First-principles data

Task: estimate the PBE+D3(BJ) result for a (110) slab of zinc-blende CdSe (F-43m, No. 216) (thickness t = 10.8 Å).
Answer: ionisation energy 5.6 eV
Experimentally, CdSe (phase not stated) has an ionisation energy of 6.62 eV (single crystal, (110) face, 1x1 surface).

Q: What does rSCAN give for substitutional In on the Zn site (InZn) (site 6 of 6) in Zn3S2Se (P3m1, No. 156) (site fraction 1/18) (remark: doubtful: the moment doesn't fit the electron count, so bands are partly filled on this k-mesh)?
A: The net spin magnetic moment per cell is 0.875 Bohr magnetons and the largest local spin magnetic moment μ_spin is 0.215 Bohr magnetons.